Computed values

| Crystal | Space group | Theory | Result |
|---|---|---|---|
| CsGaP | P42/mcm | G₀W₀@r2SCAN | G0W0 onset of fast impact ionisation for electrons 4.7 eV; onset of fast hole impact ionization (II) in one-shot GW 4.0 eV; one-shot GW lifetime of electrons 15 eV above the bottom of the conduction band 0.71 fs; theoretical G0W0 band gap used for the impact ionization rates 1.65 eV |
| SrZn₃Al₂ | P6/mmm | DFT-r2SCAN | net spin moment 0.00 Bohr magnetons per atom |
| KGa₅SnP₆(112̄0) surface | P3m1 | DFT-r2SCAN | specific surface energy 0.74 J/m^2 |
| ZnNiPdO4 | P4122 | r2SCAN+U | largest local moment 1.68 μ_B; saturation magnetization 0.00 T; energy change from FM to the most stable non-FM ordering -3 meV per magnetic atom |